Simulation summary

* Li$_{2}$HgAl$_{2}$S$_{5}$ (space group C222$_{1}$), P-on-S substitution: the study of a defect (r2SCAN, against HSE06's band edges) defect formation energy (DFE) with E$_{F}$ at the center of the band gap, under defect-favoring growth conditions 1.95 eV
* YCu$_{2}$ScTeSe$_{3}$ (space group Pm), H interstitial defect: the study of a defect (r2SCAN, against HSE06's band edges) defect formation energy (DFE) with E$_{F}$ at the center of the band gap, under defect-favoring growth conditions 1.20 eV
* Cu4TiS4 (space group P-43m), P on S's site: the study of a defect (r2SCAN, against HSE06's band edges) defect formation energy (DFE) with E$_{F}$ at the center of the band gap, under defect-favoring growth conditions 0.91 eV
* MgGa$_{2}$Te$_{4}$ (space group I$\bar{4}$), H interstitial defect: the study of a defect (r2SCAN, against HSE06's band edges) defect formation energy (DFE) with E$_{F}$ at the center of the band gap, under defect-favoring growth conditions 1.75 eV
* Hg$_{2}$Be$_{2}$AuAlTe$_{6}$ (space group C2), H interstitial defect: the study of a defect (r2SCAN+rVV10, against HSE06's band edges) defect formation energy (DFE) with E$_{F}$ at the center of the band gap, under defect-favoring growth conditions 1.78 eV
* HgBe$_{7}$Te$_{8}$ (space group Pm), H interstitial defect: the study of a defect (r2SCAN+rVV10, against HSE06's band edges) defect formation energy (DFE) with E$_{F}$ at the center of the band gap, under defect-favoring growth conditions 1.26 eV
* Be$_{2}$PoTe (space group Pmc2$_{1}$), H interstitial defect: the study of a defect (r2SCAN+rVV10, against HSE06's band edges) defect formation energy (DFE) with E$_{F}$ at the center of the band gap, under defect-favoring growth conditions 1.29 eV
* Mg3BN3 (space group P4/mmm), Li on Mg's site: the study of a defect (r2SCAN, against HSE06's band edges, with one trapped carrier's self-interaction removed) defect formation energy (DFE) with E$_{F}$ at the center of the band gap, under defect-favoring growth conditions 0.48 eV
* NbS2I2 (space group C2/m), interstitial H: the study of a defect (r2SCAN+rVV10, against HSE06's band edges) defect formation energy (DFE) with E$_{F}$ at the center of the band gap, under defect-favoring growth conditions 1.67 eV
* orthorhombic ZnSiN2 (space group Pna21), C on N's site: the study of a defect (r2SCAN, against HSE06's band edges) defect formation energy (DFE) with E$_{F}$ at the center of the band gap, under defect-favoring growth conditions 2.01 eV
* sodium niobate (space group P2$_{1}$2$_{1}$2$_{1}$), F-on-O substitution: the study of a defect (r2SCAN, against HSE06's band edges) defect formation energy (DFE) with E$_{F}$ at the center of the band gap, under defect-favoring growth conditions -1.58 eV
* Be$_{3}$SeS$_{2}$ (space group Cmc2$_{1}$), P-on-S substitution: the study of a defect (r2SCAN, against HSE06's band edges, with one trapped carrier's self-interaction removed) defect formation energy (DFE) with E$_{F}$ at the center of the band gap, under defect-favoring growth conditions 0.37 eV
* Zn$_{3}$Se$_{2}$S (space group Cc), Li-on-Zn substitution: the study of a defect (r2SCAN+rVV10, against HSE06's band edges) defect formation energy (DFE) with E$_{F}$ at the center of the band gap, under defect-favoring growth conditions -0.12 eV
* (NH$_{4}$)$_{3}$CsSn$_{4}$Cl$_{12}$ (space group P1), S-on-Cl substitution: the study of a defect (r2SCAN+rVV10, against HSE06's band edges, with one trapped carrier's self-interaction removed) defect formation energy (DFE) with E$_{F}$ at the center of the band gap, under defect-favoring growth conditions 0.11 eV
* Be$_{8}$Hg$_{2}$Po$_{7}$Te$_{3}$ (space group P1), H interstitial defect: the study of a defect (r2SCAN, against HSE06's band edges) defect formation energy (DFE) with E$_{F}$ at the center of the band gap, under defect-favoring growth conditions 1.26 eV
* CaSnS$_{2}$ (space group R$\bar{3}$m), H interstitial defect: the study of a defect (r2SCAN+rVV10, against HSE06's band edges) defect formation energy (DFE) with E$_{F}$ at the center of the band gap, under defect-favoring growth conditions 1.50 eV, defect formation energy of interstitial hydrogen in the +1 charge state for E$_{F}$ at the top of the valence band 1.27 eV
* PbCu$_{2}$O$_{2}$ (space group C2/c), N-on-O substitution: the study of a defect (r2SCAN, against HSE06's band edges) defect formation energy (DFE) with E$_{F}$ at the center of the band gap, under defect-favoring growth conditions 3.06 eV
* zircon-type yttrium orthovanadate, Zr-on-Y substitution: the study of a defect (r2SCAN+rVV10, against HSE06's band edges, with one trapped carrier's self-interaction removed) defect formation energy (DFE) with E$_{F}$ at the center of the band gap, under defect-favoring growth conditions -0.72 eV
* CuZn$_{3}$AlSe$_{2}$S$_{3}$ (space group C222), As-on-Se substitution: the study of a defect (r2SCAN, against HSE06's band edges, with one trapped carrier's self-interaction removed) defect formation energy (DFE) with E$_{F}$ at the center of the band gap, under defect-favoring growth conditions 0.54 eV
* CdAl$_{3}$Sb$_{3}$Te (space group Pmm2), H interstitial defect: the study of a defect (r2SCAN, against HSE06's band edges) defect formation energy (DFE) with E$_{F}$ at the center of the band gap, under defect-favoring growth conditions 1.37 eV
* CuHgZnAlTe$_{4}$ (space group I$\bar{4}$), H interstitial defect: the study of a defect (r2SCAN+rVV10, against HSE06's band edges) defect formation energy (DFE) with E$_{F}$ at the center of the band gap, under defect-favoring growth conditions 1.80 eV
* HgCdZn$_{2}$Te$_{4}$ (space group I$\bar{4}$), H interstitial defect: the study of a defect (r2SCAN+rVV10, against HSE06's band edges) defect formation energy (DFE) with E$_{F}$ at the center of the band gap, under defect-favoring growth conditions 1.77 eV
* CsLaCdTe$_{3}$ (space group Cmcm), Na-on-Cd substitution: the study of a defect (r2SCAN, against HSE06's band edges, with one trapped carrier's self-interaction removed) defect formation energy (DFE) with E$_{F}$ at the center of the band gap, under defect-favoring growth conditions 0.14 eV, acceptor-related emission peak energy 1.37 eV, classical capture barrier height in the configuration coordinate diagram 0.69 eV
* Li$_{3}$Cu$_{3}$Zn$_{2}$Al$_{6}$SeS$_{13}$ (space group P1), P-on-S substitution: the study of a defect (r2SCAN, against HSE06's band edges) defect formation energy (DFE) with E$_{F}$ at the center of the band gap, under defect-favoring growth conditions 0.70 eV
* MgHf(BO$_{3}$)$_{2}$ (space group R$\bar{3}$), F-on-O substitution: the study of a defect (r2SCAN, against HSE06's band edges, with one trapped carrier's self-interaction removed) defect formation energy (DFE) with E$_{F}$ at the center of the band gap, under defect-favoring growth conditions 0.83 eV
* Ca$_{2}$P$_{2}$Se$_{6}$ (space group P2$_{1}$/c), Si-on-P substitution: the study of a defect (r2SCAN, against HSE06's band edges, with one trapped carrier's self-interaction removed) defect formation energy (DFE) with E$_{F}$ at the center of the band gap, under defect-favoring growth conditions 0.04 eV
* Ge$_{3}$SiO$_{8}$ (space group Cmmm), Cu interstitial defect: the study of a defect (r2SCAN, against HSE06's band edges) defect formation energy (DFE) with E$_{F}$ at the center of the band gap, under defect-favoring growth conditions 4.37 eV, mid-gap formation enthalpy ΔH$_{f}$ of the Cu interstitial (Δμ_Cu = 0 relative to the element) 4.37 eV
* Rb2LiCuMg2Te4 (space group C222), Li on Mg's site: the study of a defect (r2SCAN+rVV10, against HSE06's band edges, with one trapped carrier's self-interaction removed) defect formation energy (DFE) with E$_{F}$ at the center of the band gap, under defect-favoring growth conditions -0.17 eV
* Be$_{2}$GaAlSbAsTe$_{2}$ (space group P2$_{1}$), H interstitial defect: the study of a defect (r2SCAN+rVV10, against HSE06's band edges) defect formation energy (DFE) with E$_{F}$ at the center of the band gap, under defect-favoring growth conditions 1.40 eV
* magnesium aluminate (space group P4$_{1}$22), Ag interstitial defect: the study of a defect (r2SCAN, against HSE06's band edges) defect formation energy (DFE) with E$_{F}$ at the center of the band gap, under defect-favoring growth conditions 7.34 eV, mid-gap formation enthalpy ΔH$_{f}$ of the Ag interstitial (Δμ_Ag = 0 relative to the element) 7.34 eV
* BeAl35C26As (space group Cm), interstitial H: the study of a defect (r2SCAN, against HSE06's band edges) defect formation energy (DFE) with E$_{F}$ at the center of the band gap, under defect-favoring growth conditions 1.12 eV
* Cs2Mg3Te4 (space group Ibam), Li on Mg's site: the study of a defect (r2SCAN+rVV10, against HSE06's band edges, with one trapped carrier's self-interaction removed) defect formation energy (DFE) with E$_{F}$ at the center of the band gap, under defect-favoring growth conditions -0.06 eV